{"formula": "ZrCl4 on partially silylated alpha-cristobalite SiO2(101) with 2.4 OSiMe3 and 2.4 OH per nm²", "case": "coverage 0.61 per nm², intact", "xc": "RPA+rSE@PBEsol//r2SCAN+rVV10", "remark": "not checked against measurements; distant slab atoms move, so it may depend on the cell's size; one of several forms of this termination", "electronic adsorption energy ΔE_ads, exothermic negative [eV]": -1.04}
{"formula": "Co(CO)3(NO) on the bare p(2×2)-reconstructed Si(100) surface with buckled dimers", "case": "coverage 0.85 per nm², intact", "xc": "RPBE-D3//r2SCAN+rVV10", "remark": "the same calculation in r2SCAN+rVV10 missed its lab check", "electronic adsorption energy ΔE_ads, exothermic negative [eV]": -1.66}
{"formula": "TaF5 adsorbed on the hydroxylated α-Al2O3 (0001) surface (15.3 bridging OH nm⁻²)", "case": "coverage 0.73 per nm², intact", "xc": "ωB97M-V//r2SCAN+rVV10", "remark": "not checked against measurements; counts from the monomer, though the vapour can be largely dimers; a bond of the surface opens", "electronic adsorption energy ΔE_ads, exothermic negative [eV]": -2.03}
{"formula": "SOCl2 bound to hydroxylated monoclinic HfO2(-111), areal OH densities: terminal 2.3/nm², bridging 2.3/nm²", "case": "coverage 0.76 per nm², intact", "xc": "ωB97M-V//r2SCAN+rVV10", "remark": "not checked against measurements; partly dissociated, with a bond stretched by over 18%; at best metastable, as a reacted form is lower in r2SCAN+rVV10", "electronic adsorption energy ΔE_ads, exothermic negative [eV]": -1.46}